[harmonic transition-state theory on rev-vdW-DF2] *CH2C(CH2)CHO → *CH2C(CH2)CO + *H over Ru(0001) (remark: this method missed its lab check on barriers): log10 of the forward rate constant in s⁻¹ (200 °C) = 10.8, log10 of the forward rate constant in s⁻¹ (300 °C) = 11.3, log10 of the forward rate constant in s⁻¹ (400 °C) = 11.6, log10 of the backward rate constant in s⁻¹ (300 °C, per site at unit coverages) = 8.5
[DFT (PBEsol)] Sm-substituted Pbca ZrO2 (antipolar orthorhombic), Sm/(all cations) = 6.25%, compensating O vacancy site fraction = 1.56%, cell and ions relaxed to zero stress, single Zr30Sm2O63 SQS cell (remark: not checked against measurements): shortest edge of the pseudocubic cell = 5.045 Å, middle edge of the pseudocubic cell = 5.106 Å, longest edge of the pseudocubic cell = 5.266 Å
[HSE06 on r2SCAN+rVV10 geometries] t-HfO2 (P42/nmc) with 6.25% N on the anion sites and 3.12% compensating O vacancies (per O site), unstrained Hf32O58N4 supercell (remark: not checked against measurements; the tetragonal cell is distorted, and is tetragonal only on average): highest filled level relative to the polar Pca21 phase's (aligned at the anions) = -0.08 eV, lowest empty level relative to the polar Pca21 phase's (aligned at the anions) = 0.37 eV
[r2SCAN on HSE06 geometries] disilicon dinitride oxide (Si2N2O) in #36, vacancy–N complex (VO–NO), charge +2, spin 1/2, about Cs symmetry, nucleus: Si with 4 N at 1.68 to 1.75 Å, 1.68 Å from the atom with the most spin, mean of 2 alike (remark: the isotropic part lacks core polarization): isotropic ²⁹Si hyperfine coupling a = 35.2 MHz, axial ²⁹Si hyperfine coupling b (A∥ = a + 2b) = -0.88 MHz